ordered NiGe0.5Si0.5 (P21, #4) ((001) plane strained biaxially by -2.4%) was studied in DFT-PBEsol, where its atomic volume equals 12 Å^3/atom.
Within revPBE, GeMg2O6Sn (R3, #146) is found to have a theoretical minimum direct band gap of 3.195 eV.
YSc7N8 (yttrium scandium nitride) (P4/mmm, #123) was studied in PET-OMat-S (machine-learned potential), where its lowest ω_opt(Γ) (< 0 if imaginary) equals 96.11 1/cm.
ordered Sn0.25Si0.25Ge0.5 (Pm, #6) ((100) plane strained biaxially by -0.75%) was studied in SevenNet-0 (machine-learned potential), where its energy relative to the unstrained structure equals 0.580 meV per atom and its average of the two in-plane principal stresses (tension taken as positive) equals -0.486 GPa.
Within r2SCAN+D3(BJ), Mg2CdZn3O6 (magnesium cadmium zinc oxide) (Cm, #8) (-1.5% strain applied along the [001] axis) is found to have a m_e* of 0.25 m0.
Within PET-MAD-S 1.6 (machine-learned potential), rock-salt InSb (Fm-3m) (+1% uniaxial strain along [111], other dimensions held) is found to have a lowest ω_opt(Γ) (< 0 if imaginary) of 94.55 1/cm.
AgPbF6 (silver lead fluoride) (P-1, #2) (at the lattice parameters of AgSnF6) was studied in WC (remark: doubtful: it relaxed to a cell whose proportions differ from the given one's by over 8%), where its density of electronic states g(E) within roughly 0.2 eV on either side of the Fermi level equals 0.681 states/eV per atom.
Fe3Ge2 (iron germanide) (P-6m2, #187) was studied in DFT-r2SCAN (remark: doubtful), where its VRH shear modulus G equals 53.06 GPa, its VRH Young's modulus equals 141.1 GPa, its elastic stiffness coefficient c11 equals 230.0 GPa, its elastic stiffness coefficient c12 equals 124.5 GPa, its elastic stiffness coefficient c13 equals 61.59 GPa and its elastic stiffness coefficient c33 equals 285.1 GPa.